First-principles data

formula, space group, system, functional, result
ZrSn3S8, R-3m, "P_S defect (next to 3 Sn), 1 in 16", BLYP, net spin moment of the cell 1 μB; largest spin moment on one atom 0.330 μB
Sb8Se5STe6, P1, -, PET-OMAD-S+D3(BJ) (machine-learned potential), volume 27.0 Å³ per atom
HfGeO4, Cmmm, "(100)-oriented surface, 6.5 Å film", DFT-PBE, mean distance to the nearest neighbour 1.899 Å; distance between the film's outermost nuclei 6.296 Å; shortest distance between two atoms 1.775 Å
Cd3ZnS4, P-42m, "Zn_i (q = 0) defect, under -0.5% of biaxial strain in the (001) plane, 32-atom cell, from the pure elements", PET-OMat-S (machine-learned potential), formation energy 2.13 eV